First-principles data

Y2Si2O7 in the amorphous state, reaction Si-O + HF → Si-F + H-O of one molecule with one Si-O bond, one 1.65 Å bond screened for low product energy, nearest neighbours 4 O for the attacked Si and 1 Si plus 2 Y for the leaving O, whose remaining bonds lie 92° and 122° from this one by r²SCAN on r²SCAN+rVV10 geometries (remark: the same calculation in r2SCAN+rVV10 missed its lab check on reaction energies; a learned potential made the glass; other bonds change too; the search is unsure in glasses with a metal; the molecule falls apart with no barrier) => ΔEr with respect to the isolated gas molecule and the empty glass host (exothermic if < 0) -1.29 eV
ZrSSe-on-SnSe2 bilayer, AbC BcA stacked, with the ZrSSe layer ordered S-Zr-Se upward, atomic planes listed from the bottom, A/B/C for anions, layers strained to share one in-plane unit cell by optB86b-vdW (remark: not checked against measurements) => energy of the valence band top measured from the vacuum level above -5.954 eV, CBM vs. vacuum (top surface) -5.473 eV
the reaction Co(tmeda)Cl2* → CoCl2* + tmeda* on Co/Si-terminated CoSi(100) precovered with 20.5 Co per nm², 1.56 nm² cell, tmeda: tetramethylethylenediamine by rev-vdW-DF2 (remark: this method missed its lab check on clean surfaces' barriers; an adsorbed state may be short-lived; it may split as it lands; only an estimate, as no saddle converged) => forward activation barrier from the adsorbed reactant 0.18 eV
platinum dialuminide in Fm-3m, no. 225, In diffusion by exchange with a vacancy, occupying the Al lattice site, associated with a missing Al atom by DFT-r2SCAN (remark: not checked against measurements) => solute–vacancy binding energy (positive = attractive) 0.20 eV
reaction [CH3][N]1[Si]2[N]([CH3])[C]12[CH3]* → cyclo[C(CH3)(NCH3)N(CH3)Si]* on Co(0001) by harmonic transition-state theory on r²SCAN+rVV10//rev-vdW-DF2 (remark: the same calculation in rev-vdW-DF2 missed its lab check on barriers; further bonds break past the saddle) => log10(kf/s⁻¹) at 200 °C 0.6, log10(kf/s⁻¹) at 300 °C 2.3, log10(kf/s⁻¹) at 400 °C 3.5
Ga-Zn-O in the amorphous phase (Ga:Zn at. ratio 1:2), Zn atom (bonded to 4 O; 3.63 Å from the defect) at an O vacancy (charge +2; the missing O was bonded to 2 Ga and 1 Zn; nearest metals Zn at 2.8 Å, Ga at 2.9 Å, Ga at 3.0 Å, Zn at 3.0 Å and Ga at 3.3 Å) by LAK on r²SCAN geometries (remark: such values missed their lab check; a learned potential made the glass; includes a lasting rearrangement of the glass) => C_Q(⁶⁷Zn) 23.0 MHz
amorphous In-Ga-Zn-O (In:Ga:Zn = 1:2:1), O atom (bonded to 2 In and 1 Ga; 3.13 Å from the defect) at an O vacancy with one H 2.3 Å away (charge -1; as H on metal; the missing O was bonded to 1 In, 2 Ga and 1 Zn; the metals nearest to the vacant site are Ga at 1.6 Å, In at 1.7 Å, Ga at 2.5 Å, Zn at 2.6 Å and In at 3.7 Å) by LAK on r²SCAN geometries (remark: such values missed their lab check; a learned potential made the glass; metals trap two of the electrons, and in HSE06 such forms are almost never as stable as charge +1) => C_Q(¹⁷O) 3.68 MHz
rhombohedral barium metatitanate, Pd at an interstitial site by r²SCAN with HSE06 band edges (remark: a lower state may be missing; less sure for a partly filled d or f shell; a charge may not be stable; the host's gap is unsure) => donor level (+/0) above Ev 3.08 eV, donor level (+/0) below Ec 0.88 eV
In-Ga-O in the amorphous phase (In:Ga at. ratio 1:2), H atom (of a hydroxyl; nearest O at 1.003 and 1.67 Å; its O has Ga at 1.93 Å (which has 4 O), In at 2.28 Å (7 O)) at interstitial H (charge -1; as a hydroxyl; nearest metals Ga at 2.4 Å, In at 2.6 Å, Ga at 2.7 Å, Ga at 2.8 Å and Ga at 3.1 Å) by DFT-r2SCAN (remark: such values missed their lab check, which had only other elements; a learned potential made the glass; metals trap two of the electrons, and in HSE06 such forms are almost never as stable as charge +1; includes a lasting rearrangement of the glass) => NQCC C_Q for ²H 0.186 MHz, asymmetry ηQ of the quadrupole coupling tensor 0.05
TaN(001)/m-HfO2(001)/TaN(001) stack, Ta atom (bonded to 1 O at 2.02 Å and 5 N at 2.06 to 2.22 Å; bonded to the added O; 2.3 Å into the electrode from the electrode's outer plane) at interstitial O (3.4 Å into the electrode from the electrode's outer plane) in a stack by LAK ΔSCF on r²SCAN geometries (remark: atoms' shifts narrowly missed their lab check; one small model of the interface; the stack has a lower, rebuilt form; includes a wider rearrangement of the stack) => Ta 4f BE shift vs. the same atom without the defect 0.77 eV
(0001)-oriented wurtzite Al0.67Sc0.33N between short-circuited (001)-oriented VN electrodes, 8-cation-layer film, minority cations ordered in zigzag chains, rocksalt VN electrodes strained to the film lattice, monodomain with sharp interfaces, at the contact where P points away from the electrode by r²SCAN+rVV10 (remark: not checked against measurements) => distance along the interface normal from the film's last cations to the 1st electrode layer 2.62 angstrom, interface-plane rumpling on the electrode side 0.39 angstrom, net Bader charge on the half of the electrode adjacent to the interface 1.97 e/nm², average net Bader charge of the outermost N in the film -2.01 e, signed distance from the film's outermost cation plane to its outermost nitrogen atom (outward positive) 0.61 angstrom
a Ge dangling bond (backed by three O) near the interface of GeO2 on Ge(001), 3.7 Å into the amorphous GeO2 from interface 2, total charge 0, reaction: Ge-H + HCl → Ge-Cl + H2 by HISS + transition-state theory with a kT/h prefactor (remark: one path at one site in one model; the reactants have a lower arrangement; not checked against measurements) => order of magnitude, log10(k/s⁻¹), of the forward rate with zero-point vibrational energy correction at 125 °C -20.0, order of magnitude, log10(k/s⁻¹), of the forward rate with zero-point vibrational energy correction at 400 °C -6.3
non-crystalline Al2O3 layer over a non-crystalline In3GaZn2O8 underlayer, O atom (bonded to 1 N at 1.22 Å; bonded to the added N; 1.7 Å into the amorphous In3GaZn2O8 from the interface) at an O vacancy with added N (charge +3; spin moment 2 μB; 1.1 Å into the amorphous In3GaZn2O8 from the interface) in a stack by DFT-HSE06 (remark: one small model of the interface; includes a wider rearrangement of the stack; atoms move off their sites) => ground-state IAO charge of O -0.21 e
free-standing (100) slab of polar orthorhombic (Pca21) ZrO2 with 6 cation layers, polar axis c, 1×2 cell, bare, doped with 1 Nb for Zr and 1 N for O per 51 Å² cell, dopants in the middle layers by PBEsol on r²SCAN+rVV10 geometries (remark: not checked against measurements; the doped film is only metastable) => E_sol(Nb), monoclinic NbON consumed, monoclinic ZrO2 released 0.566 eV per Nb, magnitude of the change in the vacuum-level step ΔE_vac due to doping 0.07 eV
clean GaAs (111)A substrate with the (2×2) surface structure, reaction Ga(C2H5)3(g) → Ga(C2H5)2* + C2H5* (dissociative adsorption; Ga(C2H5)2 goes to the As atom and C2H5 to the Ga atom) at two bonded surface atoms (bare Ga and bare As), surface supercell of 1.66 nm² by transition-state theory on ωB97M-V//r²SCAN+rVV10 (remark: r2SCAN+rVV10 missed its lab check on barriers) => log10 of the rate coefficient in s⁻¹ for crossing the barrier out of the adsorbed state at 400 °C 10.6, log10 of the rate coefficient in s⁻¹ for crossing the barrier out of the adsorbed state at 550 °C 10.8, log10 of the rate coefficient in s⁻¹ for crossing the barrier out of the adsorbed state at 700 °C 11.0
amorphous SiO2 with one OH group per six Si atoms (Si36O75H6 model), reaction Si-O + CH3OH → Si-OCH3 + H-O of one molecule with one Si-O bond, one scissile bond of 1.63 Å selected for a low-lying transition state, with 4 O around the target Si and 2 Si around the leaving O, whose other bond is at 138° to it by transition-state theory on r²SCAN+rVV10 (remark: not checked against measurements; the glass is a bond-switching model; no tunnelling or back reaction) => log10 of the frequency factor in s⁻¹ at 900 °C, zero-point term included 13.5